substitutional B on Si site 3 of plane 3, with 4 Si nearest neighbors, in sample 7 of an amorphous Ti₀.₅₀Si₀.₅₀ contact to Si by DFT-r2SCAN → volume added by the dopant -10.8 Å³, energy left once the dopant is taken out 0.00065 eV, volume change left once the dopant is taken out, in size 0.16 Å³